| Compound | Space group | Case | Functional | Remark | Substitution energy [eV] |
|---|---|---|---|---|---|
| HInO$_{2}$ | P2$_{1}$3, #198 | Pb on the In site (Pb$_\text{In}$), 1 in 8 | LDA | doubtful: it includes the strain energy of another functional's geometry | 2.26 |
| ordered Cd$_{0.25}$Hg$_{0.75}$S$_{0.25}$Te$_{0.75}$ | Amm2, #38 | As on the S site (As$_\text{S}$), 1 in 4 | PET-OMat-S (machine-learned potential) | - | 0.85 |
| CdSiAs$_{2}$ | P$\bar{4}$m2, #115 | Al on the Si site (Al$_\text{Si}$), 1 in 8 | r2SCAN | - | -1.04 |
| ordered In$_{0.4}$Al$_{0.6}$P$_{0.2}$As$_{0.8}$ | P1, #1 | Te on the P site (Te$_\text{P}$), 1 in 4 | PBEsol | - | 1.10 |
| LiGeBiTe3 | P3m1 | Pb substituting for Bi, 1 in 4 | r2SCAN | - | -0.01 |
| BeTi | Pm-3m | Zr substituting for Ti, 1 in 32 | LDA | doubtful: it includes the strain energy of another functional's geometry | 0.37 |
| ordered ZrPtS$_{0.5}$Se$_{3.5}$ | P3m1, #156 | P on the Se site (P$_\text{Se}$) (site 3 of 7), 1 in 21 | HSE06+D3(BJ) | - | 1.86 |
| ordered AlP$_{0.5}$As$_{0.5}$ | P$\bar{6}$m2, #187 | Si on the As site (Si$_\text{As}$), 1 in 9 | HSE06 | - | 1.72 |